Task: estimate the PBE result for Ni<sub>3</sub>Pt<sub>4</sub>Fe<sub>3</sub>Mn<sub>2</sub> [Amm2] (+1.5% uniaxial strain parallel to [001]).
Answer: unit-cell parameter a 3.662 Å, unit-cell edge length b 16.15 Å, lattice constant c 5.451 Å, density 12.71 g/cm^3, avg. NN distance r<sub>NN</sub> 2.619 Å and shortest Pt–neighbor distance in the first coordination shell 2.627 Å

Q: What does r2SCAN give for Ga<sub>2</sub>In<sub>3</sub>Sb<sub>5</sub> [Cm] (-1.2% uniaxial strain parallel to [100])?
A: The unit-cell parameter a is 14.78 Å, the unit-cell edge length b is 4.523 Å, the lattice constant c is 11.06 Å, the density is 5.606 g/cm^3, the avg. NN distance r<sub>NN</sub> is 2.722 Å and the shortest Ga–neighbor distance in the first coordination shell is 2.657 Å.